First-principles data

compound; space group; case; expt.; theory; magnetic moment per atom [μB/atom]
ZrMnSi2; Immm; -; -; PBE; 0.27
VNbMo2O10; P4mm; -; -; optB88-vdW; 0.01
FeRuVO6; P4_2nm; -; -; PBE+U; 0.35
V3O4; Fd-3m; +1.2% biaxial strain in the (001) plane; -; PBEsol; 0.94
hexagonal MnSb; -; spin-polarized, FM; MnSb (P63/mmc): saturation moment per atom = 1.76 μB (extrapolated to 0 K); RPBE; 1.67
TiCr3O6; R3; applied [1-100]–[0001] shear of +3%; -; PBE; 0.20
HfZrCrN3; P3m1; uniaxial strain ε = -0.75% along [1-100]; -; HSE06; 0.00
NbWCo4; F-43m; -; -; WC; 0.00
VPt3; Pm-3m; at the lattice parameters of FePt3; unstrained VPt3 (Cu3Au type, Pm-3m): saturation moment per atom = 0.0253 μB (atomically ordered); PBEsol; 0.31
LiSr3IrO6; R-3c; +1% (0001) biaxial strain, out-of-plane dimension fixed; -; PBEsol; 0.18
MnZnTe2; P-4m2; -; -; WC; 0.00
Na3Fe2NiO6; C2/m; -; -; r²SCAN; 0.92
Ag2Mn3VO8; P31c; -; -; PBE+U; 0.86
CsFeS2; Immm; uniaxial strain ε = +1.5% along [010]; -; PBE0; 0.00
VW2MoS8; P3m1; at a pressure of 2 GPa; -; PBE; 0.06
CrN; I4/mmm; -2.4% biaxial strain in the (001) plane; -; LDA; 0.00